We ran DFT-HSE06 on Sn substituting for Pb in PbClBr (Pnma) (1 in 8) and found that its lattice constant a is 7.921 Å, its lattice constant b is 4.597 Å, its lattice constant c is 9.574 Å, its mean distance from the doped site to its 9 nearest neighbours is 3.276 Å and its change in volume per atom is 0.573 %.
When MnCu2AgSe4 (I-42m) is calculated with DFT-PBEsol, the lattice constant a is 5.619 Å and the lattice constant c is 10.67 Å.
We ran DFT-r2SCAN on Pt incorporated on the Rh sublattice in RhSrKH6 (F-43m) (1/8 substitution) and found that its lattice constant a is 7.739 Å, its mean distance from the doped site to its 6 nearest neighbours is 1.655 Å and its change in volume per atom is 0.274 %.
We ran DFT-r2SCAN on Ge incorporated on the Ga sublattice in Al3Ga2InP6 (P1) (1/6 substitution) and found that its lattice constant a is 5.547 Å, its lattice constant b is 6.774 Å, its lattice constant c is 7.855 Å, its mean distance from the doped site to its 4 nearest neighbours is 2.409 Å and its change in volume per atom is 0.456 %.
We ran DFT-r2SCAN on Hg2CdMgTe4 (P-42m) and found that its lattice constant a is 6.554 Å and its lattice constant c is 6.519 Å.
When PbAu2Y2 (P4_2/mnm) is calculated with DFT-r2SCAN, the lattice constant a is 7.996 Å and the lattice constant c is 7.477 Å.
We ran HSE06+D3 on Al substituting for In (site 2 of 2) in gamma-InSe (R3m) (25% Al) and found that its lattice constant a is 3.949 Å, its lattice constant c is 25.62 Å, its mean distance from the doped site to its 4 nearest neighbours is 2.544 Å and its change in volume per atom is -4.118 %.
We ran DFT-r2SCAN on ZnCu8Mg3 (Cm) and found that its lattice constant a is 8.463 Å, its lattice constant b is 4.871 Å and its lattice constant c is 8.442 Å.